First-principles data

According to DFT (r2SCAN), 4H-SiC (P63mc) with Zn on 2.78% of the Si sites (1.3×10²¹ cm⁻³) (periodic array of neutral dopants, site beside 4 C (hexagonal), at the undoped r2SCAN lattice, site symmetry 3m) (remark: not checked against measurements; another form is close in energy, and other methods may prefer it) has an interatomic distance from Zn averaged over its first nearest neighbors (1NN) of 2.038 Å, a d_min(Zn–NN) of 2.037 Å, a longest bond distance from Zn to its first coordination shell of 2.038 Å, a shift of Zn away from its nominal lattice site of 0.00 Å, a total magnetization per dopant atom of 1.93 Bohr magnetons and a ⟨d_NN⟩ of the replaced atom in the pure host of 1.888 Å.